compound	case	theory	remark	monolayer formation energy per molecule from the uncoated substrate and the vapor (negative values favorable) [eV]
bare Al(111) substrate	ordered monolayer of the alkyne C20H38 (R-C≡CH → RCC* + ½ H2, R = octadecyl), 4.84 molecules per nm², 1 per cell	BEEF-vdW on rev-vdW-DF2 geometries	not checked against measurements; a thicker slab binds a little more weakly	-1.34